{"formula": "In2O16Rb2Te6", "sg": "P-1, no. 2", "case": "Te_{In} center, 1f (0.5, 0, 0.5), growth limit minimizing the defect's ΔHf", "xc": "r²SCAN with HSE06 band edges", "remark": "further charges may be stable", "defect formation energy at the valence band maximum (q = +3) [eV]": -4.22, "defect formation energy at the valence band maximum (q = +2) [eV]": -2.51, "defect formation energy at the valence band maximum (q = +1) [eV]": -1.43}
{"formula": "Eu3Al2P4 (europium aluminum phosphide)", "sg": "C2/c, no. 15", "case": "(110) facet, outermost layer Eu, subsurface P", "xc": "DFT-r2SCAN", "mean in-plane tensile surface stress [N/m]": 0.4}
{"formula": "SrMgF4 (strontium magnesium fluoride)", "sg": "Cmc2_1, no. 36", "case": "(010) facet, outermost layer F, subsurface SrF, from the bulk band edges", "xc": "DFT-HSE06", "conduction band minimum below the vacuum level [eV]": 0.8}
{"formula": "monoclinic AlGaO3", "case": "v_{O}^{0} center, Wyckoff position 4i (0.5, 0, 0.24), O-rich limit", "xc": "DFT-r2SCAN", "unrelaxed formation energy E_f [eV]": 5.47, "variation of the total magnetic moment [Bohr magnetons]": 0.0}